First-principles data

tetragonal PtInSi (No. 129) | hybrid DFT (HSE06) | density of electronic states g(E) within roughly 0.2 eV on either side of the Fermi level: 0.258 states/eV per atom
trigonal Ba3CaHf2O8 (No. 164) | DFT (PBEsol) | heat of formation: -3.02 eV per atom
trigonal ScGe2SbTe5 (No. 156), at 3 GPa | GW (G0W0@HSE06) (remark: doubtful) | calculated bandgap: 0.42 eV
ZrCoGe (Pnma), +1% uniaxial strain along [010] | DFT (PBEsol) | mean atomic volume: 15.1 Å³ per atom
tetragonal Fe5Pt4Ni (No. 123), +0.75% uniaxial strain along [001] | HSE12s | calculated bandgap: 0.00 eV
AcCd2BiO6 (R3) | MGGAC | harmonic mean of the directional hole effective masses: 2.700 m_e
rhombohedral Sc3Hf2N4 (No. 166), -0.5% uniaxial strain along [0001] | DFT (PBEsol) | mean atomic volume: 12.6 Å³ per atom
rhombohedral CuSc4MnSe8 (No. 160) | hybrid DFT (HSE06) | total magnetic moment per atom: 0.29 μB/atom
ZrTiIr (Imma), +1% biaxial strain in the (001) plane, other dimensions held | PET-MAD-S 1.6 (machine-learned potential) | E_strain: 3.131 meV per atom | mean in-plane stress (negative in compression): 2.779 GPa
tetragonal MgCuO2 (No. 107) | LDA (VWN) | density of electronic states g(E) within roughly 0.2 eV on either side of the Fermi level: 0.198 states/eV per atom | mean magnitude of the group velocity on the Fermi surface: 6.058 10⁵ m/s
Y2AsBi (P4/mmm) | DFT (PBEsol) | heat of formation: -1.18 eV per atom
rhombohedral NiCdF6 (No. 148) | rMS-RPBEl (remark: doubtful: it includes the strain energy of another functional's geometry) | heat of formation: -1.58 eV per atom
trigonal K2BaMnV2O8 (No. 164) | PBEsol+DMFT | largest screened d-shell local moment in the paramagnetic phase: 4.768 μB | maximum short-time (τ = 0) d-shell moment: 4.793 μB
orthorhombic PtCo3Pd (No. 44) | hybrid DFT (HSE06) | calculated bandgap: 0.00 eV
cubic Cu3Mg (No. 221) | EAM (force field) | lowest optical phonon frequency at Γ (imaginary shown as negative): 98.61 cm^-1
monoclinic C4H9PO4Se (No. 7) | MACE-MPA-0+D3(BJ) (machine-learned potential) | mean atomic volume: 11.8 Å³ per atom
Ba3OS2 (P-3m1), P3m1 order with 33% unlike pairs | r²SCAN+D3(BJ)-ATM | mean atomic volume: 28.3 Å³ per atom
orthorhombic CaTi2O4 (No. 63) | DFT (r2SCAN) | density of electronic states g(E) within roughly 0.4 eV on either side of the Fermi level: 0.420 states/eV per atom
orthorhombic Ca2CoCuO4 (No. 71), Immm order with 100% unlike pairs | hybrid DFT (HSE06) | calculated bandgap: 0.00 eV
tetragonal Mn2PdAl3 (No. 123), spins alternating (110) planes | MS-PBEl (remark: doubtful: it includes the strain energy of another functional's geometry) | energy relative to the FM-initialized state: 150.2 meV per Mn atom
Ag4SiGeS6 (P1) | DFT (PBEsol) | calculated minimum direct band gap: 0.705 eV
tetragonal Zr4RhMn (No. 97) | PET-OMat-S (machine-learned potential) | mean atomic volume: 19.6 Å³ per atom
orthorhombic Ta2RuPt (No. 65), -0.8% uniaxial strain along [001] | DFT (r2SCAN) | mean atomic volume: 16.0 Å³ per atom
trigonal TiNb3S8 (No. 164), -1% biaxial strain in the (0001) plane | r²SCAN+D3(BJ) | mean atomic volume: 18.9 Å³ per atom